DFT results

PBE+D3(BJ) gives GeSiC2 in P-6m2 (under uniaxial strain of +1% in the [0001] direction) a frequency of the lowest Γ-point optical mode (negative values denote imaginary frequencies) of 47.97 1/cm, an orientationally averaged electronic relative permittivity εr,∞ of 9.008 and a long-wavelength index of refraction (isotropic average) of 3.001.
DFT-PBEsol predicts that 4H-SiC (under uniaxial strain of +0.8% in the [1-100] direction) has a frequency of the lowest Γ-point optical mode (negative values denote imaginary frequencies) of 187.4 1/cm.